First-principles data

We ran LAK on r2SCAN geometries on a Ga atom (neighbours O at 1.85, 1.87 and 1.89 Å; nearest metal Zn at 2.89 Å; 1.78 Å from the defect) with the most spin in its sphere at an O vacancy holding one H (charge 0; as H on metal; the missing O was bonded to 3 In and 1 Ga; nearest metals Zn at 1.7 Å, Ga at 1.8 Å, In at 2.5 Å, Zn at 2.9 Å and Zn at 3.5 Å) in amorphous InGaZnO_x (In/Ga/Zn molar ratio 3/1/2) (remark: not checked against measurements; a learned potential made the glass; the isotropic part lacks core polarization; this form is never the stable one in HSE06) and found that its isotropic ⁶⁹Ga hyperfine coupling is 1592 MHz, its principal ⁶⁹Ga hyperfine value (smallest in size) is 1525 MHz, its principal ⁶⁹Ga hyperfine value (middle in size) is 1527 MHz and its principal ⁶⁹Ga hyperfine value (largest in size) is 1726 MHz.